Calculated properties

Al2PCl2Br in P2/m, #10, +1.5% [001]/[010] shear strain
functional: PBE+D3(BJ)
⟨dNN⟩: 2.263 Å
d_min(Cl–first shell): 2.119 Å
first-shell Cl bond distance (max.): 2.297 Å

W5MoN6 in P-6m2, +1.5% biaxial strain in the (0001) plane, other dimensions held
functional: DFT-PBE
⟨dNN⟩: 2.207 Å
d_min(Mo–first shell): 2.267 Å
first-shell Mo bond distance (max.): 2.267 Å

SrZn13 in Fm-3c, #226, -3% biaxial strain in (001), no Poisson relaxation
functional: DFT-PBEsol
⟨dNN⟩: 2.516 Å
d_min(Zn–first shell): 2.439 Å
first-shell Zn bond distance (max.): 2.909 Å

ordered Hf0.5Zr0.5O2 in P-4m2, #115, +1.6% biaxial strain in (001), no Poisson relaxation
functional: DFT-PBE
⟨dNN⟩: 2.085 Å
d_min(Hf–first shell): 2.080 Å
first-shell Hf bond distance (max.): 2.080 Å

Ta2TiNbO8 in Imm2, on the lattice of Ta2TiVO8
functional: DFT-PBE
⟨dNN⟩: 1.964 Å
avg. NN distance at the Nb site (6 neighbors): 2.082 Å

ZrTiSi2 in P21/m, +1% biaxial strain in the (010) plane, other dimensions held
functional: DFT-PBE
⟨dNN⟩: 2.565 Å
d_min(Si–first shell): 2.439 Å
first-shell Si bond distance (max.): 2.892 Å

ordered PbTe0.5S0.5 in R-3m, #166, lattice parameters set to In2TeS values
functional: DFT-r2SCAN
⟨dNN⟩: 2.921 Å
avg. NN distance at the Pb site (6 neighbors): 2.974 Å

TiSSe, sheet, on the lattice of ZrSSe
functional: DFT-PBEsol
⟨dNN⟩: 2.500 Å
geometric thickness (center to center of the outermost atoms): 2.719 Å
avg. NN distance at the Ti site (6 neighbors): 2.529 Å